Within GGA-PBEsol, Ga1 Sc1 Si1 Zn1 (No. 47) (with the lattice vectors of ScZnGaAl) (remark: doubtful) is found to have a Fermi velocity averaged over the Fermi surface of 6.196 10⁵ m/s. α-NiS was studied in r²SCAN, where its density of electronic states g(E) within roughly 0.2 eV on either side of the Fermi level equals 0.623 states/eV per atom. Br1 Cl1 N1 (No. 2) (ε_biax = +1.6% in the (100) plane) was studied in HSE06+D3, where its mean atomic volume equals 30.3 Å^3/atom. Sr2CuIrIn4 (Amm2) was studied in r²SCAN (remark: without LO-TO splitting), where its highest Γ-point phonon frequency equals 157 1/cm.